Computed values

formula & space group & system & functional & remark & result \\
\hline
InP & F-43m & slip by 1/2[1-10] on (111), in the shuffle set, with 10×10²⁰ free holes per cm³ & PBEsol on r²SCAN geometries & not checked against measurements & γ$_{us}$ (normal relaxation only) 863 mJ/m² \\
InAs & P6$_3$mc, no. 186 & 1/3[$\bar{1}$2$\bar{1}$0](10$\bar{1}$0) slip, glide plane in the 2.49 Å interlayer gap & DFT (r2SCAN) & not checked against measurements & γ$_{us}$ (normal and lateral relaxation) 781 mJ/m²; u$_{max}$/u$_{slip}$ on the γ-line, relaxed both normal to the plane and sideways 0.5 \\
GaAs & F$\bar{4}$3m, no. 216 & 1/6[11$\bar{2}$](111) slip, slip between the narrowly spaced planes (glide set), 10×10²⁰ valence-band holes per cubic centimetre & PBEsol on r²SCAN geometries & not checked against measurements & γ$_{us}$ (normal relaxation only) 1041 mJ/m²; generalised stacking fault energy at complete slip, with relaxation restricted to the normal direction 46.1 mJ/m² \\
GaN & P63mc & slip by 1/3[-12-10] on (10-10), between atomic planes 1.84 Å apart, with 10×10²⁰ free holes per cm³ & DFT (r2SCAN) & not checked against measurements & γ$_{us}$ (normal relaxation only) 2494 mJ/m²; u$_{max}$/u$_{slip}$ on the γ-line, with relaxation only perpendicular to the slip plane 0.5; theoretical shear strength from the maximum slope of the γ-surface slip path, with relaxation only perpendicular to the slip plane 25.84 GPa \\
HfN & Fm$\bar{3}$m, no. 225 & 1/2[1$\bar{1}$0](110) slip, 3% tensile strain normal to the plane, including the work done against the constant normal stress & DFT (r2SCAN) & not checked against measurements & γ$_{us}$ (normal relaxation only) 896 mJ/m²; u$_{max}$/u$_{slip}$ on the γ-line, with relaxation only perpendicular to the slip plane 0.25; theoretical shear strength from the maximum slope of the γ-surface slip path, with relaxation only perpendicular to the slip plane 18.40 GPa \\
CoSi$_2$ & Fm$\bar{3}$m, no. 225 & 1/2[1$\bar{1}$0](110) slip, glide plane in the 1.88 Å interlayer gap & PBEsol on r²SCAN geometries & not checked against measurements & γ$_{us}$ (normal relaxation only) 1800 mJ/m² \\
HfB$_2$ & P6/mmm, no. 191 & 1/3[2$\bar{1}$$\bar{1}$0](01$\bar{1}$1) slip, glide plane in the 1.43 Å interlayer gap & DFT (r2SCAN) & not checked against measurements & γ$_{us}$ (normal relaxation only) 4202 mJ/m²; u$_{max}$/u$_{slip}$ on the γ-line, with relaxation only perpendicular to the slip plane 0.5; theoretical shear strength from the maximum slope of the γ-surface slip path, with relaxation only perpendicular to the slip plane 47.80 GPa \\
Cu$_3$Au & Pm$\bar{3}$m, no. 221 & 1/2[1$\bar{1}$0](111) slip, glide-plane interlayer distance 2.19 Å, biaxially compressed by 2% parallel to the slip plane & RPBE on r²SCAN geometries & not checked against measurements & γ$_{us}$ (normal and lateral relaxation) 216 mJ/m² \\
AuSn & P63/mmc & slip by 1/3[2-1-10] on (01-12), between atomic planes 1.50 Å apart & LDA on r²SCAN geometries & not checked against measurements & γ$_{us}$ (normal relaxation only) 722 mJ/m² \\
BeSe & F$\bar{4}$3m, no. 216 & 1/2[110](001) slip, glide plane in the 1.29 Å interlayer gap & PBEsol on r²SCAN geometries & not checked against measurements & γ$_{us}$ (normal relaxation only) 2623 mJ/m² \\
IrSi & Pnma, no. 62 & slip on (010) with slip vector [001], 1.63 Å gap between the atomic planes sheared past each other, unit cell with b < a < c & PBEsol on r²SCAN geometries & not checked against measurements & γ$_{us}$ (normal relaxation only) 1667 mJ/m² \\
TaC & Fm$\bar{3}$m, no. 225 & 1/2[1$\bar{1}$0](110) slip, 3% out-of-plane compression, with work against the resulting constant stress counted in the energy & LDA on r²SCAN geometries & not checked against measurements & γ$_{us}$ (normal relaxation only) 2757 mJ/m² \\
InN & P6$_3$mc, no. 186 & 1/3[$\bar{1}$2$\bar{1}$0](10$\bar{1}$0) slip, narrowly spaced planes, interplanar spacing 1.02 Å & LDA on r²SCAN geometries & not checked against measurements & γ$_{us}$ (normal and lateral relaxation) 2226 mJ/m² \\
Cu$_3$Pd & Pm$\bar{3}$m, no. 221 & 1/2[1$\bar{1}$0](111) slip, glide plane in the 2.12 Å interlayer gap & LDA on r²SCAN geometries & not checked against measurements & γ$_{us}$ (normal relaxation only) 637 mJ/m²; generalised stacking fault energy at complete slip, with relaxation restricted to the normal direction 45.3 mJ/m² \\
TiSi$_2$ & Cmcm, no. 63 & slip on (010) with slip vector [100], slip between atomic layers separated by 1.58 Å, b > c > a & LDA on r²SCAN geometries & not checked against measurements; the true top may lie between two points & γ$_{us}$ (normal relaxation only) 2381 mJ/m² \\
CdTe & F-43m & slip by 1/2[1-10] on (111), in the shuffle set, with 10×10²⁰ free holes per cm³ & DFT (r2SCAN) & not checked against measurements & γ$_{us}$ (normal relaxation only) 449 mJ/m²; u$_{max}$/u$_{slip}$ on the γ-line, with relaxation only perpendicular to the slip plane 0.5; theoretical shear strength from the maximum slope of the γ-surface slip path, with relaxation only perpendicular to the slip plane 3.34 GPa \\
NbAs & I41md & slip by [1-10] on (001), between atomic planes 1.97 Å apart & RPBE on r²SCAN geometries & not checked against measurements & γ$_{us}$ (normal and lateral relaxation) 1346 mJ/m² \\
AlSb & F$\bar{4}$3m, no. 216 & 1/2[1$\bar{1}$0](110) slip & DFT (r2SCAN) & not checked against measurements & γ$_{us}$ (normal relaxation only) 1314 mJ/m²; u$_{max}$/u$_{slip}$ on the γ-line, with relaxation only perpendicular to the slip plane 0.5; theoretical shear strength from the maximum slope of the γ-surface slip path, with relaxation only perpendicular to the slip plane 9.88 GPa \\
CdS & P6$_3$mc, no. 186 & 1/3[$\bar{1}$$\bar{1}$23](11$\bar{2}$2) slip, glide plane in the 1.34 Å interlayer gap & DFT (r2SCAN) & not checked against measurements & γ$_{us}$ (normal relaxation only) 957 mJ/m²; u$_{max}$/u$_{slip}$ on the γ-line, with relaxation only perpendicular to the slip plane 0.75; theoretical shear strength from the maximum slope of the γ-surface slip path, with relaxation only perpendicular to the slip plane 8.33 GPa \\
Nb & Im$\bar{3}$m, no. 229 & 1/2[1$\bar{1}$1](110) slip, 2% in-plane biaxial tension (strain) & DFT (r2SCAN) & not checked against measurements & γ$_{us}$ (normal relaxation only) 730 mJ/m²; u$_{max}$/u$_{slip}$ on the γ-line, with relaxation only perpendicular to the slip plane 0.5; theoretical shear strength from the maximum slope of the γ-surface slip path, with relaxation only perpendicular to the slip plane 8.34 GPa \\
CoSi & P2$_1$3, no. 198 & slip on (001) with slip vector [100], glide plane in the 1.28 Å interlayer gap & DFT (r2SCAN) & not checked against measurements; a lower, probably false magnetic state was set aside; this method probably overstates the magnetism & γ$_{us}$ (normal relaxation only) 2314 mJ/m²; u$_{max}$/u$_{slip}$ on the γ-line, with relaxation only perpendicular to the slip plane 0.33 \\
Rh & Fm-3m & slip by 1/2[1-10] on (111) & RPBE on r²SCAN geometries & not checked against measurements & γ$_{us}$ (normal relaxation only) 868 mJ/m² \\
InSb & F$\bar{4}$3m, no. 216 & 1/2[1$\bar{1}$0](111) slip, shuffle set, normal strain of −3% (negative = compressive), energies as enthalpies at that constant normal stress & LDA on r²SCAN geometries & not checked against measurements & γ$_{us}$ (normal and lateral relaxation) 513 mJ/m² \\
GaSb & F$\bar{4}$3m, no. 216 & 1/2[1$\bar{1}$0](110) slip & HSE06 on r²SCAN geometries & not checked against measurements; the cell has little or no gap & γ$_{us}$ (normal and lateral relaxation) 1212 mJ/m² \\